Calculated properties

[r2SCAN+rVV10] a-GeSe, reaction Ge-Ge + H2S → Ge-SH + H-Ge of one molecule with one Ge-Ge bond, single site chosen for a low-energy TS: bond length 2.59 Å, Ge under attack bound to 3 Se and 1 Ge, departing Ge bound to 2 Se and 2 Ge with angles of 95°, 100° and 168° to that bond (remark: a learned potential made the glass): ZPE(pre-reaction complex) − ZPE(free molecule) − ZPE(empty glass) = 0.07 eV
[r2SCAN+rVV10] fluorosilicate glass (SiOF) with 7% F (modelled as Si36F8O68), reaction Si-F + H2S → Si-SH + HF of one molecule with one Si-F bond, at one 1.58 Å bond picked for a low transition state and for a low product, with the attacked Si bonded to 1 F and 3 O, and the leaving F to 1 Si (remark: the glass is a bond-switching model): ZPE(pre-reaction complex) − ZPE(free molecule) − ZPE(empty glass) = 0.04 eV, ZPE correction to the barrier measured from the separated reactants (free gas and empty glass) = -0.01 eV, zero-point energy correction to the energy of reaction (from the gas-phase molecule and the empty glass, with the by-product released as free gas) = 0.02 eV
[r2SCAN+rVV10] a-GeSe2, reaction Se-Se + HBr → Se-Br + H-Se of one molecule with one Se-Se bond, at one typical 2.35 Å bond, attacked Se bonded to 1 Se and 1 Ge, leaving Se bonded to 1 Se and 1 Ge at 91° to the bond (remark: a learned potential made the glass; includes a lasting rearrangement of the glass): ZPE(pre-reaction complex) − ZPE(free molecule) − ZPE(empty glass) = 0.03 eV, ZPE correction to the barrier measured from the separated reactants (free gas and empty glass) = 0.05 eV, ΔE_ZPE for the reaction (starting from the free gas and the empty glass) = 0.05 eV
[r2SCAN+rVV10] hydrogenated amorphous silicon carbonitride (SiCN:H) with 21% H (modelled as Si46N32C26H28), reaction Si-H + H2 → Si-H + H2 of one molecule with one Si-H bond, at one 1.46 Å bond picked for a low product, with the attacked Si bonded to 1 H, 2 N and 1 C, and the leaving H to 1 Si (remark: the glass is a bond-switching model; this glass's gap and easiest reactions may be those of defects): ZPE(pre-reaction complex) − ZPE(free molecule) − ZPE(empty glass) = 0.03 eV
[r2SCAN+rVV10] amorphous LaAlO3, reaction Al-O + H2O → Al-OH + H-O of one molecule with one Al-O bond, at one 1.73 Å bond picked as typical, with the attacked Al bonded to 4 O, and the leaving O to 2 Al and 2 La at angles of 84°, 118° and 131° to the bond (remark: a learned potential made the glass; other bonds change too): ZPE(pre-reaction complex) − ZPE(free molecule) − ZPE(empty glass) = 0.10 eV
[r2SCAN+rVV10] amorphous Ta2O5, reaction Ta-O + HCl → Ta-Cl + H-O of one molecule with one Ta-O bond, at one 1.89 Å bond picked for a low transition state, with the attacked Ta bonded to 5 O, and the leaving O to 2 Ta at an angle of 160° to the bond (remark: a learned potential made the glass): ZPE(pre-reaction complex) − ZPE(free molecule) − ZPE(empty glass) = 0.07 eV
[r2SCAN+rVV10] a-SiOₓ (x = 1.75, Si40O70 model), reaction Si-Si + HBr → Si-Br + H-Si of one molecule with one Si-Si bond, one 2.3 Å bond taken for a low-energy product, attacked Si (3 O and 1 Si neighbours) and leaving Si (3 O and 1 Si neighbours at 110°, 110° and 111° to the bond) (remark: the glass is a bond-switching model): ZPE(pre-reaction complex) − ZPE(free molecule) − ZPE(empty glass) = 0.07 eV, ΔE_ZPE for the reaction (starting from the free gas and the empty glass) = 0.13 eV
[r2SCAN+rVV10] amorphous Al3O3N, reaction Al-O + HBr → Al-Br + H-O of one molecule with one Al-O bond, at one 1.84 Å bond picked as typical, with the attacked Al bonded to 4 O and 1 N, and the leaving O to 3 Al at angles of 95° and 122° to the bond (remark: a learned potential made the glass; other bonds change too): ZPE(pre-reaction complex) − ZPE(free molecule) − ZPE(empty glass) = 0.09 eV
[r2SCAN+rVV10] a-La2Si2O7, reaction Si-O + HBr → Si-Br + H-O of one molecule with one Si-O bond, attack on the Si of an SiO4 unit at one 1.66 Å bond chosen for a low saddle point, leaving O shared by 2 Si with a bridging angle of 123° (remark: a learned potential made the glass; other bonds change too; the molecule is no longer intact at the start): ZPE(pre-reaction complex) − ZPE(free molecule) − ZPE(empty glass) = 0.12 eV
[r2SCAN+rVV10] P-doped silica glass (PSG, atomic P/Si = 1/8, Si32P4O74 supercell), reaction Si-O + H2S → Si-SH + H-O of one molecule with one Si-O bond, one representative site, d(Si–O) = 1.62 Å, ∠Si–O–Si = 141°, attacked Si bound to 4 O, leaving O to 2 Si (remark: the glass is a bond-switching model): ZPE(pre-reaction complex) − ZPE(free molecule) − ZPE(empty glass) = 0.13 eV
[r2SCAN+rVV10] amorphous SiO2 of low density, reaction Si-O + H2 → Si-H + H-O of one molecule with one Si-O bond, at one 1.62 Å bond picked as typical, with the attacked Si bonded to 4 O, and the leaving O to 2 Si at an angle of 129° to the bond (remark: the glass is a bond-switching model): ZPE(pre-reaction complex) − ZPE(free molecule) − ZPE(empty glass) = 0.05 eV, ZPE correction to the barrier measured from the separated reactants (free gas and empty glass) = 0.13 eV, ΔE_ZPE for the reaction (starting from the free gas and the empty glass) = 0.25 eV
[r2SCAN+rVV10] borophosphosilicate glass (Si28B6P4O75, B:P:Si = 3:2:14), reaction Si-O + HCl → Si-Cl + H-O of one molecule with one Si-O bond, attack on the Si of an SiO4 unit at one 1.62 Å bond chosen for a low saddle point, leaving O shared by 2 Si with a bridging angle of 137° (remark: the glass is a bond-switching model): ZPE(pre-reaction complex) − ZPE(free molecule) − ZPE(empty glass) = 0.06 eV, ΔE_ZPE for the reaction (starting from the free gas and the empty glass) = 0.14 eV
[r2SCAN+rVV10] amorphous WO3, reaction W-O + H2 → W-H + H-O of one molecule with one W-O bond, at one 1.83 Å bond picked as typical, with the attacked W bonded to 6 O, and the leaving O to 2 W at an angle of 112° to the bond (remark: a learned potential made the glass; its cells are open ones, with large voids): ZPE(pre-reaction complex) − ZPE(free molecule) − ZPE(empty glass) = 0.03 eV
[r2SCAN+rVV10] a-InGaZnO4, reaction Ga-O + CH3OH → Ga-OCH3 + H-O of one molecule with one Ga-O bond, one scissile bond of 1.84 Å selected for a low-lying transition state, with 4 O around the target Ga and 3 Ga around the leaving O, whose other bonds are at 114° and 152° to it (remark: a learned potential made the glass): ZPE(pre-reaction complex) − ZPE(free molecule) − ZPE(empty glass) = 0.11 eV
[r2SCAN+rVV10] hydrogenated amorphous silicon, with 10% H (modelled as H12Si108), reaction Si-Si + CH3OH → Si-OCH3 + H-Si of one molecule with one Si-Si bond, at one 2.43 Å bond picked for a low product, with the attacked Si bonded to 4 Si, and the leaving Si to 4 Si at angles of 62°, 91° and 119° to the bond (remark: a learned potential made the glass; some cells of the glass have a lower form): ZPE(pre-reaction complex) − ZPE(free molecule) − ZPE(empty glass) = 0.07 eV, ΔE_ZPE for the reaction (starting from the free gas and the empty glass) = 0.00 eV
[r2SCAN+rVV10] amorphous SiOCN (hydrogen content 11 at.%, cell composition Si40O40N18C10H14), reaction Si-O + H2S → Si-SH + H-O of one molecule with one Si-O bond, at one 1.68 Å bond picked for a low product, with the attacked Si bonded to 2 O, 1 N and 1 C, and the leaving O to 2 Si at an angle of 153° to the bond (remark: the glass is a bond-switching model): ZPE(pre-reaction complex) − ZPE(free molecule) − ZPE(empty glass) = 0.05 eV, ZPE correction to the barrier measured from the separated reactants (free gas and empty glass) = 0.04 eV, ΔE_ZPE for the reaction (starting from the free gas and the empty glass) = 0.16 eV